DFT results

crystal	space group	system	functional	remark	ionization potential [eV]
VZrS4 (010) surface	Pc, monoclinic	6.0 Å thin film	HSE06	-	6.96
ZnBeSe2 (110) surface	Pmn2_1, orthorhombic	10.2 Å thin film	LDA	-	5.61
NiTi3S6 (11-20) surface	R-3, rhombohedral	5.8 Å thin film	vdW-DF2	-	5.51
LaCoC2	Cc	(010) surface, 13.5 Å film	r²SCAN	-	2.85
OsK2RbO4 (100) surface	I-4m2, tetragonal	6.3 Å thin film	r²SCAN	-	3.20
IrF3 (11-20) surface	R-3c, rhombohedral	9.9 Å thin film	HISS+SOC	-	8.49
AgLaF4 (101) surface	P4/mmm, tetragonal	13.2 Å thin film	HISS	-	8.24
diaspore-type HGaO2 (010) surface	-	7.4 Å thin film	r²SCAN	-	6.92
BiBaLi (11-20) surface	P6_3/mmc, hexagonal	12.4 Å thin film	mBEEF	-	3.42
RhLiRb2H6 (11-20) surface	P-3m1, trigonal	5.9 Å thin film	TM	-	4.01
Ag2InGaTe4	I-42m	(100) surface, 6.3 Å film	HISS	-	5.40
ordered In0.75Ga0.25Te0.125Se0.875	Cm, monoclinic	2D form, number of layers: 2	TM	doubtful	5.47